Q: What does HSE06 give for PaCu3Te4 [P-43m]?
A: The computed E_g^dir is 1.23 eV.

Q: What does r2SCANh give for Pb2HfTiO6 [P4mm]?
A: The computed E_g^dir is 3.98 eV, the density is 9.07 g cm⁻³ and the signed distance to the hull of all other phases (positive above) is 18 meV atom⁻¹.

Q: What does HSE06 give for Mg4CaGeAs2 [P-3m1]?
A: The computed E_g^dir is 1.65 eV.

Q: What does HSE06 give for RbBeF3 [Pm-3m]?
A: The computed E_g^dir is 9.56 eV.

Q: What does HSE06 give for Bi2Mg2Ra [P-3m1]?
A: The computed E_g^dir is 0.85 eV.

Q: What does r2SCAN give for lithium niobite (NbLiO2) (no spin)?
A: The computed E_g^dir is 1.84 eV.

Q: What does HSE06 give for ZrS2O8 [P-3m1]?
A: The computed E_g^dir is 5.56 eV.

Q: What does r2SCAN+U give for cubic double perovskite MnSr2TeO6?
A: The computed E_g^dir is 1.36 eV.

Task: estimate the HSE06 result for NaAgSe [P4/nmm].
Answer: computed E_g^dir 0.94 eV

Task: estimate the HSE06 result for LaNaO2 [I4_1/amd].
Answer: computed E_g^dir 4.63 eV

Q: What does optB88-vdW give for TlHgS2 [I222]?
A: The computed E_g^dir is 1.61 eV.
As measured, TlHgS2 (I4/mmm) has a band gap of 1.3 eV (approximate value, electrical conductivity and photoconductivity).

Task: estimate the HSE06 result for Si2O3Br2 [I4_1].
Answer: computed E_g^dir 5.67 eV

Q: What does r2SCAN+U give for Al2MnBeO6 [Pmn2_1]?
A: The computed E_g^dir is 2.73 eV.

Task: estimate the HSE06+D3 result for Sb2TeSe2 [R3m].
Answer: computed E_g^dir 0.68 eV, density 6.33 g cm⁻³ and signed distance to the hull of all other phases (positive above) 12 meV atom⁻¹

Task: estimate the HSE06 result for Ba2LuO3Br [P4/nmm].
Answer: computed E_g^dir 4.88 eV

Task: estimate the r2SCAN+D3 result for GaAlSb2Se6 [Pmn21].
Answer: computed E_g^dir 1.56 eV